Calculated properties

formula; space group; system; method; remark; result
oxygen vacancy near the SiO2/Si(001) interface; -; 0.1 Å into the Si from interface 1, total charge +1, reaction: Si-H-Si → Si-Si + H on a nearby anion; r²SCAN + transition-state theory with a kT/h prefactor; "one path at one site in one model; more than one step, with one saddle converged; the products have a lower arrangement; not checked against measurements"; "log10 of the zero-point-corrected reverse rate per second (at 125 °C) 7.4; log10 of the zero-point-corrected reverse rate per second (at 400 °C) 9.9"
a shorted capacitor of wurtzite Al0.67Sc0.33N (0001) between Mo(110) electrodes; -; 8 cation planes thick, ordered alloy with zigzag chains of the rarer cation, bcc Mo strained to fit the film, single domain, with Si in place of all the outermost cations at its top interface, polarized away from the top interface; HSE06 band edges on the r²SCAN+rVV10 line-up; "this method missed its lab check; an interface reacted"; "electron barrier (interface that the polarization points away from) 1.17 eV; electron barrier (interface that the polarization points toward) 1.69 eV; hole barrier (interface that the polarization points away from) 2.92 eV; hole barrier (interface that the polarization points toward) 2.40 eV"
α-cristobalite SiO2(101) with 4.9 single silanols per nm²; -; "band of the bend of OH bonded to Si (mixed with the Si-O stretch of OH bonded to Si; motion of the slab's own bonds; 2 modes per cell) at the reacting site before the step O-H* + HfCl4 → O-HfCl3* + HCl, 1.6 nm² cell"; DFT-PBEsol; "not checked against measurements; rough, from few k-points"; infrared intensity (per cell, summed over both in-plane directions) 210 km/mol
the reaction Al(N(CH3)2)2F* → Al(N(CH3)2)2* + F* on Al-terminated Ni2Al3(10-11); -; -; rev-vdW-DF2; this method puts whole depositions too far uphill; reaction energy (each species adsorbed separately) 0.48 eV
the gas-phase protolysis Pt(CH3)2(cod) + HBr → Pt(CH3)(cod)Br + CH4; -; cod: 1,5-cyclooctadiene; ωB97M-V//ωB97X-D3(BJ); this method missed its lab check on activation energies; activation enthalpy at 298 K (from separated reactants, singlet path) 29.5 kJ/mol
amorphous In-Ga-Zn-O (In:Ga:Zn = 2:3:1); -; "O atom (neighbours Ga at 1.94 Å (which has 4 O), Zn at 2.05 Å (4 O), In at 2.20 Å (6 O), In at 2.22 Å (5 O); 2.48 Å from the defect) at an O vacancy holding one H (charge -1; as H on metal; the missing O was bonded to 1 In and 2 Ga; nearest metals In at 1.8 Å, Ga at 1.8 Å, Ga at 2.4 Å, Zn at 2.8 Å and In at 2.9 Å)"; HSE06 on r²SCAN geometries; "such values missed their lab check; a learned potential made the glass; metals trap two of the electrons, and in HSE06 such forms are almost never as stable as charge +1"; "quadrupole coupling C_Q of ¹⁷O 2.52 MHz; field-gradient asymmetry η 0.32"
sapphire (Al2O3); -; hydrogen-gallium pair (H_i–Ga_Al), net spin 1 μB at charge -2 and 0 μB at charge -3, in a metastable form at charge -2; HISS + one-dimensional multiphonon theory with HSE06 coupling; "it has rearranged away from the named sites; the pair isn't bound at some charges; such values missed their lab check badly, and real capture can be far faster"; direct multiphonon capture cross-section at 300 K (electron capture at charge -2) 7e-18 cm²
thermal ALD of Rh on Rh(111) from Rh(Me-amd)(CO)2, then CH3CH(CH3)OH; -; doses: 10 Pa for 2 s then 100 Pa for 10 s, with 5 s purges, Me-amd: N,N'-dimethylacetamidinate; a mean-field microkinetic model on RPBE//rev-vdW-DF2 (worse than guessing on published processes); "this model missed its lab check; the model has no sink for the precursor's carbon, so any that stays limits growth; no sign that the precursor is stable; near this end, growth that counts as self-limited may still rise with the dose"; highest temperature of the ALD window (scanned from 50 to 400 °C) 175 °C
Pt(111) (clean surface); -; "Cl atom (in Cl3W; bonded to W; one of 3 alike) of the adsorbed product of the step WCl4* → WCl3* + Cl* (earlier: WCl5 dissociates at its bond to Cl), coverage 0.94 per nm²"; r²SCAN ΔSCF on r²SCAN+rVV10 geometries; "not checked against measurements; the program warned about the relaxation's electronic state; the product may have lower forms"; "core-level Cl 2p3/2 binding-energy shift (relative to Cl bonded to H in gaseous HCl, after adding the adsorbate-free surface's work function) -3.37 eV; initial-state part of the Cl 2p3/2 shift (relative to Cl bonded to H in gaseous HCl, after adding the adsorbate-free surface's work function) 0.88 eV; final-state (screening) part of the Cl 2p3/2 shift (relative to Cl bonded to H in gaseous HCl, after adding the adsorbate-free surface's work function) -4.25 eV"
HCHO(ads) → CH2(ads) + O(ads) on Ir(111) at a CH2CHCH2 precoverage of 2.9 nm⁻²; -; 1.03 nm² cell; harmonic transition-state theory on rev-vdW-DF2; this method missed its lab check on clean surfaces' barriers; "log10 of the forward rate constant in s⁻¹ (200 °C) 2.3; log10 of the forward rate constant in s⁻¹ (300 °C) 4.2; log10 of the forward rate constant in s⁻¹ (400 °C) 5.5; log10 of the backward rate constant in s⁻¹ (300 °C, per site at unit coverages) 1.7"
zinc blende BN; -; chlorine substitutional on nitrogen (ClN), neutral; DFT-HSE06; from a small supercell, whose images affect the defect strongly; "distance from Cl to B (the nearest B) 1.81 Å; stretching force constant between Cl and B (the nearest B) 9.6 eV/Å²; distance from Cl to B (the 2nd to 3rd nearest B) 1.82 Å; stretching force constant between Cl and B (the 2nd to 3rd nearest B) 8.6 eV/Å²; distance from Cl to B (the 4th nearest B) 2.21 Å; stretching force constant between Cl and B (the 4th nearest B) 5.4 eV/Å²"
single Pt adatom on a freestanding 1T-ZrSe2 monolayer; -; -; r²SCAN+rVV10 with spin–orbit coupling; such values missed their lab check; "transition level above valence band (0/-1) 0.74 eV; transition level below conduction band (0/-1) -0.05 eV; transition level relative to the vacuum level (0/-1) -5.09 eV"
reaction 5 Ti(CH3)Cl3(g) + 21/2 SiH3CH3(g) → Ti5Si3(s) + 15/2 SiH2Cl2(g) + 1/2 H2(g) + 31/2 CH4(g); -; -; ωB97M(2) with measured sublimation enthalpies and rev-vdW-DF2's formation energy of the solid; the same calculation in ωB97M-V missed its lab check; reaction enthalpy at 298 K -8.58 eV
wurtzite AlN; P63mc; Hf on Al's site next to S on N's site, charge 0, spin 1, about C3v symmetry, nucleus: Al with 4 N at 1.86 to 1.96 Å, 2.78 Å from the atom with the most spin, mean of 3 alike; DD-PBE0 on HSE06 geometries; -; "quadrupole coupling eQVzz/h of ²⁷Al -4.37 MHz; net spin on the atom (in its Voronoi cell) 0.045 electrons"
the aqueous cleavage of the W-O bond of WO2(OH)-OWO2OH (a cluster model of WO3) by HO2⁻ (keeping its O-O bond); -; 3 further explicit waters, etchant at 1 mol/L, a path on which the metal first binds the new group; LC-ωPBE-D3(BJ)/SMD//B3LYP-D4; "this method missed its lab check; includes the metal's uptake of water; the metal may hold too few waters; forms with a further bridge, which can be much lower, were left out"; "Gibbs energy of the reactant complex relative to the separated reactants (25 °C) -113.8 kJ/mol; Gibbs energy of the first transition state relative to the separated reactants (W-O forms, 25 °C) -96.3 kJ/mol; Gibbs energy of the intermediate relative to the separated reactants (with the bond whole and a new group other than water on the metal, 25 °C) -100.7 kJ/mol; Gibbs energy of the second transition state relative to the separated reactants (W-O breaks, 25 °C) -66.6 kJ/mol; Gibbs energy of the product complex relative to the separated reactants (25 °C) -77.4 kJ/mol"
gas-phase reaction Hf(MeCp)2(CH3)2 + SiF(OH)(OSiH3)2 → Hf(OSiF(OSiH3)2)(MeCp)2(CH3) + CH4; -; "second reactant: a molecular model of a silanol beside a fluoride; surface modeled: silica"; ωB97M-V//ωB97X-D3(BJ); -; "Eckart tunneling factor at the highest transition state (100 °C) 1.1; Eckart tunneling factor at the highest transition state (200 °C) 1; Eckart tunneling factor at the highest transition state (300 °C) 1; Eckart tunneling factor at the highest transition state (400 °C) 1"